Simulation summary

| Compound | Case | Theory | Remark | Intrinsic coercive field from the path's steepest slope (forward) [MV/cm] | Intrinsic coercive field from the path's steepest slope (backward) [MV/cm] |
|---|---|---|---|---|---|
| indium-doped wurtzite GaN (8.33% of cation sites) | (0001) layer under equibiaxial strain of 0%, one Ga44In4N48 special quasi-random cell, domain-wall-free polarity inversion through the h-BN-like layered structure | r2SCAN | the same calculation in r2SCAN+rVV10 missed its lab check; real films switch at far lower fields | 44.8 | 44.8 |
| polar orthorhombic HfO2 (space group 29) with cation-site In at 6.25% and compensating O vacancies on 1.56% of the O sublattice | (001) film, -2% biaxial strain, Hf30In2O63 SQS cell, homogeneous polarization switching with polar and spacer layers interchanged | PBEsol | the same calculation in r2SCAN+rVV10 missed its lab check; real films switch at far lower fields | 15.7 | 13.8 |
| Pca2₁ ZrO2 with 6.25% Sn on the cation sites | (111) film, +2% biaxial strain, Zr30Sn2O64 SQS cell, homogeneous polarization switching via the tetragonal phase | PBEsol | the same calculation in r2SCAN+rVV10 missed its lab check; real films switch at far lower fields | 7.0 | 7.3 |
| Sr-doped ferroelectric HfO2 (Pca21, 6.25% cation substitution, 3.12% of O sites vacant for charge compensation) with dopants filling adjacent (001) cation planes one after another | zero stress, Hf30Sr2O62 supercell, homogeneous switching via Pbcm with O atoms crossing the cation planes | r2SCAN | the same calculation in r2SCAN+rVV10 missed its lab check; real films switch at far lower fields | 21.3 | 20.2 |
| Ca- and Ta-codoped o-HfO2 (Pca2₁), Ca at 3.12% and Ta at 6.25% of the cation sublattice | at zero stress, one Hf29Ta2CaO64 SQS realization, spatially uniform switching, roles of polar and spacer layers exchanged | LDA | the same calculation in r2SCAN+rVV10 missed its lab check; another path to the same state is lower; real films switch at far lower fields | 18.9 | 18.7 |
| polar orthorhombic HfO2 (space group 29) with cation-site Gd at 12.5% and compensating O vacancies on 3.12% of the O sublattice | (111) film, 0% biaxial strain, Hf28Gd4O62 SQS cell, homogeneous polarization switching with polar and spacer layers interchanged | LDA | the same calculation in r2SCAN+rVV10 missed its lab check; includes an atom's hop to another site; real films switch at far lower fields | 9.0 | 3.4 |
| polar orthorhombic HfO2 (space group 29) with cation-site Ca at 6.25% and compensating O vacancies on 3.12% of the O sublattice | (001) film, +2% biaxial strain, Hf30Ca2O62 SQS cell, homogeneous polarization switching via Pbcm with O crossing the cation planes | r2SCAN | the same calculation in r2SCAN+rVV10 missed its lab check; real films switch at far lower fields | 19.2 | 19.1 |
| Sc- and V-codoped o-ZrO2 (Pca2₁), Sc at 3.12% and V at 3.12% of the cation sublattice | zero stress, single Zr30ScVO64 SQS, homogeneous polarization switching via the tetragonal phase | r2SCAN | the same calculation in r2SCAN+rVV10 missed its lab check; probably an upper bound; real films switch at far lower fields | 8.3 | 8.1 |
| polar orthorhombic (Pca21) ZrO2 with Al on 6.25% of the cation sites and compensating vacancies on 1.56% of the O sites, with the dopants filling adjacent cation planes in turn, normal to the polar phase's c axis | stress-free, Zr30Al2O63 cell, uniform polarization reversal with oxygen crossing the cation planes, through Pbcm | LDA | the same calculation in r2SCAN+rVV10 missed its lab check; real films switch at far lower fields | 11.4 | 11.4 |
| Pca2₁ Hf0.5Zr0.5O2 | (101) film, -1% biaxial strain, Hf16Zr16O64 SQS cell, homogeneous polarization switching via the tetragonal phase | r2SCAN | the same calculation in r2SCAN+rVV10 missed its lab check; real films switch at far lower fields | 14.0 | 14.0 |
| cadmium-doped wurtzite ZnS (4.17% of cation sites) | fully relaxed, one Zn46Cd2S48 SQS, uniform switching through the layered hexagonal (P6_3/mmc) structure | r2SCAN | the same calculation in r2SCAN+rVV10 missed its lab check; real films switch at far lower fields | 30.9 | 30.9 |
| Y- and Ta-codoped o-Hf0.5Zr0.5O2 (Pca2₁), Y at 6.25% and Ta at 6.25% of the cation sublattice | (001) film, 0% biaxial strain, Hf14Zr14Y2Ta2O64 SQS cell, homogeneous polarization switching via Pbcm with O crossing the cation planes | r²SCAN+rVV10 | this method missed its lab check; real films switch at far lower fields | 15.9 | 16.0 |
| polar orthorhombic HfO2 (space group 29) with cation-site Gd at 6.25% and compensating O vacancies on 1.56% of the O sublattice | (001) film, -3% biaxial strain, Hf30Gd2O63 SQS cell, homogeneous polarization switching with polar and spacer layers interchanged | r²SCAN+rVV10 | this method missed its lab check; real films switch at far lower fields | 15.8 | 10.9 |
| polar o-phase ZrO2 (Pca2_1) doped with Ca on 3.12% of cation sites, with 1.56% of the O sites vacant for charge compensation and a further 3.12% vacant uncompensated | zero stress, single Zr31CaO61 SQS, homogeneous polarization switching via the tetragonal phase | LDA | the same calculation in r2SCAN+rVV10 missed its lab check; real films switch at far lower fields | 9.7 | 7.8 |
| Pca2₁ ZrO2 | (101) film, biaxial strain ε = -2%, uniform switching, oxygen passing through the cation planes via the Pbcm structure | PBEsol | the same calculation in r2SCAN+rVV10 missed its lab check; real films switch at far lower fields | 12.8 | 12.7 |
| wurtzite AlN with O on 6.25% of the anion sites and compensating vacancies on 2.08% of the cation sites | (0001) film at -3% biaxial strain, Al47N45O3 cell, uniform polarization reversal through the layered hexagonal structure | r²SCAN+rVV10 | this method missed its lab check; real films switch at far lower fields | 52.1 | 52.1 |